DFT results

At the r²SCAN level, In3Ga5O12 (Ia-3d) shows a magnetic moment of 0.0 μB per atom.
At the r²SCAN level, titanium(III) oxyfluoride (P21/c) (remark: the magnetic order is undecided) shows a magnetic moment of 0.3 μB per atom.
According to r²SCAN, MnPd3Cu4 (Im-3m) has a magnetic moment of 0.6 μB per atom.
According to r²SCANh, CuPt2S4 (P2/m) has a magnetic moment of 0.0 μB per atom.